formula	system	functional	remark	E$_{TS}$ − E(gas-phase reactant) [eV]
H$_2$O$_2$* dissociation to OOH* + H* on Cl/Mo(110) with 8.9 Cl atoms/nm²	1.12 nm² cell	RPBE//rev-vdW-DF2	only an estimate, as no saddle converged; a reactant or product has no intact minimum	1.78